Computed values

Formula	System	Theory	Remark	tr(ε^S)/3 (static, relative)	low-frequency clamped dielectric constant normal to the film, long axis at about 55° and twofold axis at about 55° to the normal, normal within its acute angle	ε$_{∞}$ (mean)	Lowest principal static dielectric constant at constant strain	Intermediate principal value of the clamped static dielectric tensor	Largest eigenvalue of the static dielectric tensor at fixed strain
Ba-doped m-ZrO$_{2}$ (P21/c), 6.25 cat% Ba, with 3.12% compensating O vacancies	clamped to the polar phase's (111) plane at -2% biaxial strain, in its own lowest orientation, one quasi-random Zr30Ba2O62 cell	LDA	not checked against measurements	21.0	21.2	5.32	17.2	21.6	24.4